r2SCAN+D3(BJ) predicts that a sheet of Ga4TeS3 (Cm) (2 layers) (remark: doubtful) has an electron affinity of 3.51 eV.
DFT-r2SCAN predicts that the (112̄0) facet of Ba₂PI (R3̄m) (11.7 Å slab) has an electron affinity of 1.81 eV.
rVV10 gives a neutral Hfᵢ center in Hf₂TaS₅Te (P3m1) (periodic cell with 36 atoms) a DOS near EF (about ±0.4 eV) of 0.332 states/eV per atom.
DFT-HSE06 predicts that a neutral In_{Ti} center (next to 4 Sn and 8 Ti) in Ti₅In₂Sn (I4/mmm) (periodic cell with 40 atoms) has a DOS near EF (about ±0.4 eV) of 0.616 states/eV per atom.
DFT-r2SCAN gives the (101̄0) facet of Pd₂AgZn₆ (P6̄2m) (19.2 Å slab) a work function Φ of 4.65 eV.
DFT-r2SCAN gives FePt₅ (P6̄2m) a DOS near EF (about ±0.2 eV) of 0.731 states/eV per atom, a spin polarization ratio near the Fermi energy of -28.77 % and a largest single-site spin moment (m_max) of 3.554 μ_B.
DFT-r2SCAN predicts that Zr₃Au₂Al (Fd3̄m) has a formation energy from the elements of -0.53 eV per atom.
r2SCAN+rVV10 predicts that a neutral B interstitial in VB3 (R-3m) (32-atom cell) has a DOS near EF (about ±0.4 eV) of 0.214 states/eV per atom.